We ran GGA-PBEsol on Ta8Ru3Zn [P4/mmm] (at 8 GPa) and found that its mean atomic volume is 16 Å³ per atom.

When YMnCuAs2 [I-4m2] is calculated with SevenNet-0 (machine-learned potential) (remark: not the ground state), the mean atomic volume is 18 Å³ per atom.